alpha-Al2O3 (R-3c, #167), complex of a substitutional C impurity at the Al site and a substitutional Y impurity at the Al site by PBE0 (remark: C_Al–Y_Al(-3) can rearrange into a lower defect; C_Al–Y_Al(-3) is lower with its parts further apart; C_Al–Y_Al(-3) has rearranged away from the named sites; C_Al–Y_Al(-4) has rearranged away from the named sites; the host may rearrange around C_Al–Y_Al(-4)) -> (4−/3−) level relative to the valence band maximum 6.61 eV
CsSbH2Cl8 (P-1, #2), H self-interstitial by r²SCAN+rVV10 with HSE06 band edges -> (0/+) level relative to the valence band maximum 2.15 eV, (0/+) level's depth below the conduction band minimum 1.25 eV, (−/0) level relative to the valence band maximum 2.70 eV, (−/0) level's depth below the conduction band minimum 0.70 eV
cubic Y2O3 (Ia-3), interstitial Pt by hybrid DFT (HSE06) (remark: further charges may be stable) -> (3+/4+) level relative to the valence band maximum 1.44 eV, (3+/4+) level's depth below the conduction band minimum 4.21 eV, (2+/3+) level relative to the valence band maximum 1.47 eV, (2+/3+) level's depth below the conduction band minimum 4.19 eV, (0/2+) level relative to the valence band maximum 2.41 eV, (0/2+) level's depth below the conduction band minimum 3.24 eV
rutile SnO2 (P42/mnm), Sn vacancy by hybrid DFT (HSE06) (remark: v_Sn(0) can rearrange into a lower defect; the host may rearrange around v_Sn(0); the host may rearrange around v_Sn(-1); v_Sn can rearrange into a lower defect) -> (−/0) level relative to the valence band maximum 1.92 eV, (−/0) level's depth below the conduction band minimum 0.92 eV